formula, space group, system, theory, result, measured
Fe2PdSn, F-43m, -, DFT-r2SCAN, density 9.41 g/cm³; energy above competing phases 179 meV/atom; cohesive energy 4.25 eV/atom; states at Fermi level 0.38 per eV per atom, -
GaCrGeS5, P1, -, r²SCAN+rVV10, density 3.55 g/cm³; energy above competing phases 22 meV/atom; cohesive energy 4.00 eV/atom, -
InZrSbO6, P21/c, -, r²SCAN+rVV10, density 6.44 g/cm³; energy above competing phases 38 meV/atom; cohesive energy 5.59 eV/atom, -
Fe2VGa, Fm-3m, -, DFT-r2SCAN, density 7.93 g/cm³; cohesive energy 4.37 eV/atom; states at Fermi level 0.348 per eV per atom, -
ScBP2, I-42d, -, DFT-r2SCAN, density 3.20 g/cm³; energy above competing phases 451 meV/atom; cohesive energy 4.88 eV/atom; states at Fermi level 0.25 per eV per atom, -
Ba3Ru2P4, C2/m, -, DFT-r2SCAN, density 5.07 g/cm³; energy above competing phases 260 meV/atom; cohesive energy 4.47 eV/atom; states at Fermi level 0.55 per eV per atom, -
Ta3Re2C3, I4/mmm, -, DFT-r2SCAN, density 16.35 g/cm³; energy above competing phases -52 meV/atom; cohesive energy 8.29 eV/atom; states at Fermi level 0.23 per eV per atom, -
pyrite-type IrN2, -, -, DFT-r2SCAN, density 13.09 g/cm³; energy above competing phases 486 meV/atom; cohesive energy 5.09 eV/atom; states at Fermi level 0.55 per eV per atom, -
CuO, C2/c, -, r²SCAN+U, density 6.65 g/cm³, "CuO (tenorite, C2/c): density 6.4 g/cm³"
InMoO4(O2), P21/m, -, r²SCAN+rVV10, density 3.93 g/cm³; energy above competing phases 143 meV/atom; cohesive energy 4.73 eV/atom, -
MgAl2O4, P21, -, DFT-r2SCAN, density 2.73 g/cm³; cohesive energy 5.93 eV/atom, "MgAl2O4 (Fd-3m): cohesive energy 6.101 eV per atom; MgAl2O4 (spinel, Fd-3m): density 3.6 g/cm³ (298 K)"
LiPtSn2, R-3m, NM calculation, DFT-r2SCAN, density 8.32 g/cm³; cohesive energy 3.98 eV/atom; states at Fermi level 0.376 per eV per atom, -
V2Cr3Si, Cmmm, -, DFT-r2SCAN, density 6.24 g/cm³; energy above competing phases 106 meV/atom; cohesive energy 4.27 eV/atom; states at Fermi level 0.60 per eV per atom, -
Ni3BBrO8, R-3m, -, r²SCAN+U, density 4.31 g/cm³; energy above competing phases 329 meV/atom, -
Ru2Pd3Sb5, P21/c, -, r²SCAN+rVV10, density 9.79 g/cm³; energy above competing phases 44 meV/atom; cohesive energy 4.39 eV/atom; states at Fermi level 0.46 per eV per atom, -
RuWO4N, P42/ncm, -, r²SCAN+rVV10, density 7.79 g/cm³; energy above competing phases 5 meV/atom; cohesive energy 6.07 eV/atom, -
NiFe2SiO6, Pbca, -, r²SCAN+U, density 4.44 g/cm³; energy above competing phases 55 meV/atom, -
Sr4NiO5, P-3m1, -, r²SCAN+U, density 4.64 g/cm³; energy above competing phases 170 meV/atom, -
RbFe4Sb12, Im-3, -, DFT-r2SCAN, density 7.35 g/cm³; energy above competing phases 55 meV/atom; cohesive energy 2.96 eV/atom; states at Fermi level 0.36 per eV per atom, -
MgNiFeSnSe4, P4mm, -, r²SCAN+rVV10, density 5.54 g/cm³; energy above competing phases 330 meV/atom; cohesive energy 3.58 eV/atom; states at Fermi level 0.31 per eV per atom, -
trigonal Ti2C, R-3m, -, DFT-r2SCAN, density 4.52 g/cm³; cohesive energy 6.39 eV/atom; states at Fermi level 0.671 per eV per atom, -
CaNi2, P6/mmm, -, DFT-r2SCAN, density 4.92 g/cm³; energy above competing phases 113 meV/atom; cohesive energy 3.80 eV/atom; states at Fermi level 0.79 per eV per atom, -
MgAu, Pnma, -, DFT-r2SCAN, density 10.47 g/cm³; cohesive energy 3.12 eV/atom; states at Fermi level 0.278 per eV per atom, -
Ti3NiCu2, P-3m1, -, DFT-PBEsol, density 6.67 g/cm³; states at Fermi level 1.53 per eV per atom, -
Sc4Ni2In3Si, I4/mmm, -, DFT-r2SCAN, density 5.54 g/cm³; energy above competing phases 304 meV/atom; cohesive energy 4.09 eV/atom; states at Fermi level 0.62 per eV per atom, -
Ta2Se5, C2/m, -, r²SCAN+rVV10, density 7.81 g/cm³; energy above competing phases 45 meV/atom; cohesive energy 5.10 eV/atom; states at Fermi level 0.17 per eV per atom, -
PtSi2As4, P-1, -, r²SCAN+rVV10, density 6.05 g/cm³; energy above competing phases 97 meV/atom; cohesive energy 4.22 eV/atom, -
MgHfS2, P63/mmc, -, r²SCAN+rVV10, density 6.49 g/cm³; energy above competing phases 112 meV/atom; cohesive energy 5.28 eV/atom, -
Dy2PdGeO6, P21/m, -, DFT-r2SCAN, density 7.63 g/cm³; energy above competing phases 120 meV/atom, -
P2O2Te, P1, -, r²SCAN+rVV10, density 3.87 g/cm³; energy above competing phases 58 meV/atom; cohesive energy 4.21 eV/atom, -
NbWMn4AlSi, R3m, -, r²SCAN+rVV10, density 9.19 g/cm³; energy above competing phases 175 meV/atom; cohesive energy 4.85 eV/atom; states at Fermi level 0.55 per eV per atom, -
FeMoO4F, C2/c, -, DFT-r2SCAN, density 3.65 g/cm³; energy above competing phases 7 meV/atom; cohesive energy 5.30 eV/atom, -